Simulation summary

crystal; symmetry; case; method; remark; result
AlGa4BSb6; P3m1, no. 156; -; WC; doubtful: it includes the strain energy of another functional's geometry; formation enthalpy 0.04 eV/atom
TiSnSiGeO7; P1, no. 1; -; MACE-MPA-0 (machine-learned potential); -; volume per atom 12.7 Å^3/atom
MoZrTa2C4; Pmmm, no. 47; -; r2SCAN+SOC; -; computed energy gap 0.00 eV
Mo3Ti3Ge2Si; P-62m, no. 189; -; PET-MAD-S 1.6 (machine-learned potential); -; lowest optical phonon frequency at Γ (imaginary shown as negative) 122.7 cm-1
Ga2AlGe; P4/mmm, no. 123; -; WC; without LO-TO splitting; highest optical phonon frequency at Γ 208 cm-1
Sc4Au6CuPd; I4mm; -; HSEsol; -; density of electronic states g(E) within roughly 0.4 eV on either side of the Fermi level 0.307 states/eV per atom
CuAl2-type In2Cu; I4/mcm; -; rMS-RPBEl; -; formation enthalpy -0.02 eV/atom
InGeS3; C2/m, no. 12; -1% (001) biaxial strain; r2SCAN+D3(BJ); -; "a-axis length 12.21 Å; unit-cell parameter b 3.591 Å; cell parameter along the c axis 10.24 Å; theoretical density 4.193 g/cm3; nearest-neighbor distance averaged over all atoms 2.307 Å; minimum distance from S to its nearest neighbors 2.218 Å"